Calculated properties

crystal	case	theory	remark	result
CH2CH2OH on F-precovered Rh(111) (9.9 F/nm²)	supercell area of 1.01 nm²	rev-vdW-DF2	this method missed its lab check on clean surfaces	formation energy (against CH4(g), H2O(g) and H2(g)) 0.85 eV; change in adsorption energy from the clean surface (positive if weaker) -0.55 eV
CH2C(CH2)NH2 on the Ni/Si-terminated NiSi(010) surface (b < a < c setting)	-	rev-vdW-DF2	this method missed its lab check	formation energy (against CH4(g), NH3(g) and H2(g)) 1.54 eV
Ni(CH3C(O)CHC(CH2)O)(acac) adsorbed on Al-terminated Ni2Al3(10-11)	acac: acetylacetonate	r2SCAN+rVV10//rev-vdW-DF2	the same calculation in rev-vdW-DF2 missed its lab check	formation energy (against Ni(s), CH4(g), H2O(g) and H2(g)) 7.00 eV
interstitial Ga near the interface of amorphous Al2O3 on amorphous InGa3Zn2O8	2.3 Å into the amorphous InGa3Zn2O8 from interface 1, bonded to 4 O at charge +3, Fermi level at the VBM of amorphous InGa3Zn2O8, against α-Ga	r2SCAN meta-GGA	one site in one model; includes a wider rearrangement of the stack; not converged with the cell's size; an unsure charge correction; not checked against measurements	formation energy (charge +3) -6.49 eV